Calculated properties

With r2SCAN+rVV10, we obtain for EtOH adsorbed on fluorinated rutile GeO2(110), with 5.6 terminal F and 5.6 bridging F per nm² (coverage 0.93 per nm², intact) (remark: the gap nearly closes, so it's sensitive to the cell and method) a net Bader charge of the adsorbate of 0.07 e and a VL shift upon adsorption of -0.37 eV.
Calculations on atomic Si adsorbed on Ni-terminated δ-Ni2Si(100) (axes b < a < c) precovered with 3.8 SiCl per nm² (1.05 nm² cell) with rev-vdW-DF2 yield a shortest Si–Ni bond length between adsorbate and surface of 2.33 Å and a shortest Si-Si bond length at the adsorbate/surface interface of 2.40 Å.
With harmonic transition-state theory on RPBE//rev-vdW-DF2, we obtain for the Si2Cl6* → 2 SiCl3* step on MoSi2(112) (tetragonal, Si-terminated) at an F precoverage of 12.1 atoms per nm² (1.24 nm² cell) (remark: the surface itself rearranges; may include a further rebuilding of the surface; only an estimate, as no saddle converged; may be too fast, as any rise to the separated fragments isn't counted; the reactant is unbound in this method, so this means little) a log10(k_1/s⁻¹), forward step, T = 200 °C of -11.3, a log10(k_1/s⁻¹), forward step, T = 300 °C of -6.9 and a log10(k_1/s⁻¹), forward step, T = 400 °C of -3.8.
With r2SCAN on r2SCAN+rVV10 geometries, we obtain for the adsorbed product of the step Ru(dmbd)(CO)3 → Ru(dmbd)(CO)2* + CO* (dmbd = 2,3-dimethylbutadiene) on (111) surface of platinum with 25% of its fcc hollows occupied by oxygen in a 2×2 superstructure (coverage 0.94 per nm²) (remark: the program warned about the relaxation's electronic state; the product may have lower forms) a work function Φ of the adsorbate/substrate system of 4.57 eV.
With r2SCAN-D4/SMD//B3LYP-D4, we obtain for water-induced Si–Ge bond scission in aqueous SiH2(GeH3)-GeH3 (a molecular model of SiGe) (6 further explicit waters, in pure water, associative path) (remark: this method missed its lab check; in ωB97M-V/SMD it lies below a neighboring minimum, so is no barrier from that side) a Gibbs free energy of the first transition state (Si-O bond formation and 2 H transfers) relative to the separated reactants at 25 °C of 80.8 kJ mol⁻¹ and a ΔG(TS3, 2 H transfers) vs. separated reactants at 25 °C of 70.1 kJ mol⁻¹.
With r2SCAN on r2SCAN+rVV10 geometries, we obtain for a Ti atom (bonded to 4 I, and to 2 Si and 2 Ti of the surface) of intact adsorbed TiI4 on bare C54-TiSi2(001) (coverage 0.64 per nm²) (remark: the thin slab distorts; the surface is metastable, as it has a lower form; partly dissociated, with a bond stretched by over 18%) a net Bader charge of the titanium atom in the ground state of 1.30 e, a Bader atomic charge q(Ti) in the core-hole final state, hole charge counted of 0.93 e and a core-hole-induced increase in the adsorbate's Bader electron count (overestimates CT) of 1.26.
Calculations on three-step thermal ALD of Ir on the Ir(100) surface with sequential Ir(CH2CHCH2)(CO)3, O3 and H2 exposures (doses: 10 Pa for 2 s then 100 Pa for 10 s then 100 Pa for 10 s, with 5 s purges) with a mean-field microkinetic model on rev-vdW-DF2 (worse than guessing on published processes) (remark: this model missed its lab check; the precursor already loosens a ligand as it lands; the model has no sink for the precursor's carbon, so any that stays limits growth; no sign that the precursor is stable; the precursor may go on decomposing, so the real window may end far lower; the film may be impure; the window has gaps) yield an ALD process window, max. temperature (50–400 °C scanned) of 275 °C.
Calculations on an O atom (bonded to 1 In and 3 Zn at 1.97 to 2.22 Å) in amorphous indium-zinc oxide (2:1 In:Zn) (defect-free, quenched sample 4) with r²SCAN (remark: such values missed their lab check; a learned potential made the glass; the sign means little, as η is near 1) yield a C_Q(¹⁷O) of -1.87 MHz and an EFG asymmetry parameter η of 1.
With r2SCAN+rVV10 with HSE06 band edges, we obtain for a Rh_As center in monoclinic diarsenic triselenide (on the 4e site with 3 Se neighbours at a mean 2.42 Å) (remark: less sure for a partly filled d or f shell; a charge may not be stable; an unsure finite-size correction) a transition level ε(3-/4-) measured from the VBM of 1.80 eV and a transition level ε(3-/4-) measured down from the CBM of 0.20 eV.
Calculations on a B_i center in tungsten mononitride (WN) (space group #221) (most stable site, B next to 6 W, B taken from α-rhombohedral B) with PBEsol on rescaled r2SCAN geometries (remark: not checked against measurements) yield an E_sol (no ZPE) of -0.21 eV.
With a collision-limit estimate on CCSD(T)//PBE0-D3(BJ) with Lindemann falloff, we obtain for the gas-phase reaction Cu(P(CH3)3)Cp → Cu(P(CH3)3) + Cp (remark: not checked against measurements) a decadic logarithm of the maximum rate coefficient in s⁻¹ at 300 °C in 100 Pa of N2 of -17.2.
Calculations on a Ge_Zn center in zinc telluride (ZnTe) (space group #216) (in its lowest form at each charge) with DD-r2SCAN (remark: not checked against measurements) yield a one third of the trace of the isotropic elastic dipole tensor, Tr(P)/3, in the +2 charge state with the Fermi energy at the valence-band edge (positive if the defect expands the lattice) of 4.7 eV.